Simulation summary

| Compound | Symmetry | Case | Functional | Remark | Result |
|---|---|---|---|---|---|
| barium and molybdenum co-doped HfO2, monoclinic P21/c polymorph, 3.12% and 3.12% of cation sites respectively | - | fully relaxed, single Hf30BaMoO64 SQS | DFT-PBEsol | - | mean static dielectric constant at fixed strain 20.0; smallest principal static relative permittivity, strain-clamped 16.2; intermediate principal value of the clamped static dielectric tensor 20.9; largest principal static ε_r at constant strain 22.8 |
| amorphous form of InGaZnO4 | - | O atom (bonded to 1 In, 1 Ga and 1 Zn; 2.45 Å from the defect) at an O vacancy holding one H (charge -1; as H on metal; the missing O was bonded to 2 In, 1 Ga and 1 Zn; nearest metals In at 1.8 Å, Zn at 1.9 Å, Ga at 2.3 Å, In at 2.6 Å and Zn at 3.0 Å) | DFT-r2SCAN | such values missed their lab check; a learned potential made the glass; it may ionize in a larger cell; metals trap two of the electrons, and in HSE06 such forms are almost never as stable as charge +1 | electric quadrupole coupling constant C_Q of the O-17 nucleus 4.16 MHz; asymmetry parameter η of the electric field gradient tensor 0.20 |
| bare W(110) | - | C atom (in C12H30MoN4; bonded to N and 3 C; one of 2 alike) of reacted Mo(NtBu)2(NMe2)2 (split into C10H24MoN3 (on W) and C2H6N (on W)), coverage 0.67 per nm² | RPBE ΔSCF on r2SCAN+rVV10 geometries | its lab check passed, but had no case like this; other products may be lower | C 1s core-level binding energy relative to E_F (calibrated against one experimental peak) 285.85 eV |
| wurtzite AlN | P63mc, hexagonal | germanium-carbon pair (Ge_Al–C_N), charge -1, spin 1/2, about Cs symmetry, nucleus: Ge with 1 C at 1.91 Å and 3 N at 2.02 to 2.05 Å, part of the defect and with the most spin | PBEsol on HSE06 geometries | this charge is never the stable one; the isotropic part lacks core polarization | a_iso(⁷³Ge) -437 MHz; ⁷³Ge dipolar hyperfine constant T (A∥ = a_iso + 2T) -7.38 MHz |
| initially clean Ru(10-10) after adsorption of 6.5 Br atoms per nm² | - | surface area of 0.92 nm² per cell | rev-vdW-DF2//r2SCAN+rVV10 | r2SCAN+rVV10 missed its lab check on level shifts; r2SCAN+rVV10's magnetism here may be an artefact | electron work function 4.78 eV; Φ(modified) − Φ(unmodified) -0.24 eV |
| bare (100)-oriented germanium surface with asymmetric dimers in a primitive (2×2) pattern | - | C atom (bonded to 3 H and S) of intact adsorbed MeSH, surface concentration Γ = 0.78 nm⁻² | PBEsol ΔSCF on r2SCAN+rVV10 geometries | its lab check passed, but had no case like this; less sure, as electrons probably drifted into a level that the hole pulls down | C 1s core-level binding energy (CLBE, from the surface's pre-adsorption vacuum level, aligned to one measured peak) 290.39 eV |
| an extra Ar atom in amorphous MoN | - | in one cell, at the highest saddle of the easiest endless path, with nearby atoms Mo 2.30, N 2.39, N 2.42, Mo 2.50, N 2.51 Å away | DFT-r2SCAN | a learned potential made the glass | imaginary vibrational frequency of Ar in the fixed host, lowest of three modes 19 cm-1; Ar vibrational frequency (host atoms fixed, middle of three modes) 324 cm-1; highest of the three normal-mode frequencies of argon in a rigid host 398 cm-1 |
| ferroelectric orthorhombic HfO2 | - | yttrium-tantalum pair (Y_Hf–Ta_Hf), charge +1, spin 1/2, about C1 symmetry, nucleus: O with 3 Hf at 2.05 to 2.28 Å, 2.38 Å from the atom with the most spin | r2SCAN on HSE06 geometries | the electron may be partly the host's own; in a test radical the isotropic part was over 25% off the all-electron value | ¹⁷O Fermi contact term -45.8 MHz; A_dip(¹⁷O) (A∥ = A_iso + 2A_dip) -44.3 MHz |
| low quartz (O2Si) | - | silicon-site osmium (Os_Si), q = -1, S = 3/2, approximately C2 symmetry | DD-PBE0 on HSE06 geometries | - | spin population summed over all O atoms 0.65 electrons; spin population summed over all Os atoms 2.34 electrons; spin population summed over all Si atoms 0.01 electrons |
| hydroxyl-terminated hexagonal La2O3(0001) with a surface OH density of 10.0 nm⁻² | - | surface O atom (bonded to 3 La, and to In of the adsorbate; 0.8 Å below the adsorbate-free surface's top heavy atom) beside the adsorbed product of the step O-H* + InMe3 → O-InMe2* + CH4, surface concentration Γ = 0.83 nm⁻² | r2SCAN on r2SCAN+rVV10 geometries | one of several forms of this termination; the surface is metastable, as it has a lower form; the product may have lower forms; a little less sure, as it converged slowly | Bader charge on O in the core-hole state, including the charge of the hole -0.83 e |
| (2×1)-reconstructed Si(100) surface with one Si–NH2 and one Si–H per dimer, all Si–NH2 on the same side of the row | - | C atom (in C5H2F6O2; bonded to 2 C and O) of reacted hexafluoroacetylacetone (enol) (inserted into a surface Si-Si bond), surface concentration Γ = 0.85 nm⁻² | r2SCAN on r2SCAN+rVV10 geometries | other products may be lower | initial-state Bader charge of C (no core hole) 0.52 e |
| otherwise H-saturated 4H-SiC(0001) | - | reaction H(g) + SiH2Cl* → SiH2* + HCl(g) (abstraction by a radical) at a surface Si atom, neighbouring Si atom carrying H, lateral cell area 0.98 nm² | HSE06-D3(BJ)//r2SCAN+rVV10 | not checked against measurements | E_ads before reaction (negative = bound) 0.00 eV; energy of the separated products relative to the separated reactants -0.14 eV; reaction energy excluding product desorption (separated reactants to adsorbed products) -0.29 eV; ΔE_des of the gaseous product 0.15 eV |
| corundum (Al2O3) | - | zinc-calcium pair (Zn_Al–Ca_Al), charge -1, spin 1/2, about C1 symmetry, nucleus: Al with 6 O at 1.85 to 1.96 Å, 1.91 Å from the atom with the most spin | DD-PBE0 on HSE06 geometries | the isotropic part lacks core polarization | isotropic hyperfine parameter a for ²⁷Al -10.1 MHz; ²⁷Al anisotropic hyperfine constant b (A∥ = a + 2b) 2.09 MHz |
| Si3Ge (P-4m2) with Pb on 12.5% of the Ge sites (1.5×10²¹ cm⁻³) | - | ordered alloy, periodic array of neutral dopants, at the undoped r2SCAN lattice, no spin-orbit coupling | DFT-r2SCAN | not checked against measurements | ratio of free-carrier concentration in the host bands to dopant concentration 0.00 |
| gaseous BH(OH)2 | - | name: dihydroxyborane | G0W0@ωB97X-D3(BJ)//ωB97X-D3(BJ) | not checked against measurements | binding energy of occupied level 8 counted down from the HOMO, degenerate levels counted once 32.0 eV; binding energy of occupied level 9 counted down from the HOMO, degenerate levels counted once 32.9 eV |
| elementary step CCCHCO* + * → CCHCC* + O* on Ir(100) | - | - | harmonic transition-state theory on r2SCAN+rVV10//rev-vdW-DF2 | the same calculation in rev-vdW-DF2 missed its lab check on barriers | log10(k_1/s⁻¹), forward step, T = 200 °C 0.2; log10(k_1/s⁻¹), forward step, T = 300 °C 2.3; log10(k_1/s⁻¹), forward step, T = 400 °C 3.8; base-10 logarithm of the per-site reverse rate constant in s⁻¹ at 300 °C and unit coverages 3.8 |
| ordered Hf0.5Zr0.5O2 | Pc, monoclinic | yttrium-carbon pair (Y_Zr–C_O), polar orthorhombic phase, Hf and Zr in alternate (001) planes, charge +2, spin 1/2, on the O site with 2 Hf and 2 Zr at a mean 2.19 Å, about C1 symmetry, nucleus: Hf with 6 O at 2.02 to 2.30 Å and 1 C at 2.26 Å, 2.26 Å from the atom with the most spin | r2SCAN on HSE06 geometries | - | spin-up minus spin-down electron count in the atom's Voronoi cell 0.075 electrons |
| GaAs(110) surface without adsorbates | - | reaction PH2C(CH3)3(g) → PHC(CH3)3* + H* (dissociative adsorption; PHC(CH3)3 goes to the As atom and H to the Ga atom) at two top atoms that face each other across a trough (bare Ga and bare As), A = 1.35 nm² per surface cell | r2SCAN+rVV10 | this method missed its lab check on barriers; a higher saddle may lie on the way | forward reaction barrier from the adsorbed state 1.30 eV; apparent activation energy (TS relative to the separated reactants) 0.08 eV; reverse activation energy 0.35 eV |
| Ge on Ga's site with added H near the interface of Si3N4 on the polar faces of GaN | - | 3.2 Å deep in GaN, interface 1, Ga-face (0001) GaN/Si3N4 | TASK | one site in one model; a metastable level in HSE06; the passivant doesn't stay bonded at the defect; its depth differs with its charge; the same calculation in HSE06 missed its lab check | E(+2/+1) − E_V, with E_V of GaN 2.17 eV; E(+1/0) − E_V, with E_V of GaN 1.99 eV |
| aqueous cleavage of the Sn-O bond of Sn(CH3)2(OH)-OSn(OH)2CH3 (a cluster model of a tin-oxo resist) by acid hydrolysis with H3O⁺ | - | hydrolysis reaction, 3 additional explicit waters, etchant concentration 1 mol/L | r2SCAN-D4/SMD//B3LYP-D4 | this method missed its lab check; rough, as its top isn't a saddle; the metal has fewer neighbors than in many solids, so may react far more easily than its film; the metal may hold too few waters; ωB97M-V's barriers on metals are below measured ones; forms with a further bridge, which can be much lower, were left out | maximum Gibbs energy rise from the reactants or any minimum to a later transition state at 25 °C 34.8 kJ/mol; log₁₀(k_TST/s⁻¹) per bond (25 °C, [etchant] = 1 M) 6.7 |
| near-interfacial dangling bond on a C atom that replaces a top-layer Si and bonds to three other C atoms in SiO2-covered polar-face 4H-SiC (model 4) | - | 0.9 Å into the 4H-SiC from interface 1, the Si face, (0001), of 4H-SiC against SiO2, total charge 0, reaction: C-Cl + H2O → C-OH + HCl | DFT-r2SCAN | one path at one site in one model; an end point may not be fully relaxed; the path dips below its start; not checked against measurements | energy of the initial state with respect to a lone neutral passivated site and a free H2O molecule 0.37 eV |
| tetragonal BaTiO3 | P4mm | vanadium (V, which isn't a vacancy) on Ba's site, with the pure elements as reservoirs | r2SCAN with HSE06 band edges | the perfect host is probably unstable at 0 K; not checked against measurements | ΔH_f (E_F = E_VBM + E_g/2) 1.50 eV; defect charge state q (E_F at midgap) 3 e |
| interstitial H near the a-La2O3/a-HfO2 interface | - | depth of 3.8 Å in amorphous HfO2 from interface 1, 1 O neighbor(s) in charge state +1, 2 Hf and 2 La neighbor(s) in charge state -1 | DFT-HSE06 | one site in one model | net spin polarization N↑ − N↓ in charge state 0 1 μB; shortest bond length of the H atom, to Hf, charge state 0 2.125 angstrom; intrinsic atomic orbital (IAO) partial charge of H in charge state 0 0.00 e; largest atomic Hirshfeld spin population, on O, charge state 0 0.29 μB |
| rhombohedral Bi2Te3 | R-3m | interstitial Si | DFT-HSE06 | a lower state may be missing; spin-orbit coupling matters here, and is left out; this method missed its lab check | trap level E_t − E_v (4+/2+) 0.34 eV; trap depth E_c − E_t (4+/2+) 0.52 eV |